Simulation summary

* Al(111) with adsorbed ZrCl4 and no other surface species or termination layer, molecular adsorption, coverage 0.91 nm⁻²: r2SCAN+rVV10 shortest bond from adsorbate Zr to surface Al 2.89 Å, shortest bond from adsorbate Cl to surface Al 2.34 Å, largest change in Zr-Cl bond length on adsorption 0.264 Å